At the r2SCAN+U level, LaMo(PO₄)₂ [P3̄m1] shows an electrons per atom (filled shells, P 3p) of 1.0, a band centre from the valence band top (filled shells, P 3p) of -6.15 eV, an electrons per atom (filled shells, O 2p) of 5.0 and a band centre from the valence band top (filled shells, O 2p) of -3.88 eV.

According to r2SCAN meta-GGA, LaScAgGa [F4̄3m] has an electrons per atom (filled shells, Ag 4d) of 9.7, a band centre from the Fermi level (filled shells, Ag 4d) of -5.19 eV, an electrons per atom (filled shells, Ga 4s) of 1.3, a band centre from the Fermi level (filled shells, Ga 4s) of -6.01 eV, an electrons per atom (filled shells, Ga 4p) of 2.5 and a band centre from the Fermi level (filled shells, Ga 4p) of -1.60 eV.

According to r2SCAN+rVV10, La₃AgO [Pnma] has an electrons per atom (filled shells, La 5d) of 2.1, a band centre from the Fermi level (filled shells, La 5d) of -1.64 eV, an electrons per atom (filled shells, La 4f) of 0.1, a band centre from the Fermi level (filled shells, La 4f) of -2.34 eV, an electrons per atom (filled shells, Ag 4d) of 9.6 and a band centre from the Fermi level (filled shells, Ag 4d) of -5.19 eV.

At the r2SCAN meta-GGA level, TiNb5Mn6 [Immm] shows an electrons per atom (filled shells, Ti 3d) of 2.9, a band centre from the Fermi level (filled shells, Ti 3d) of -1.85 eV, an electrons per atom (filled shells, Nb 4d) of 4.3, a band centre from the Fermi level (filled shells, Nb 4d) of -2.57 eV, an electrons per atom (filled shells, Mn 3d) of 5.9 and a band centre from the Fermi level (filled shells, Mn 3d) of -1.62 eV.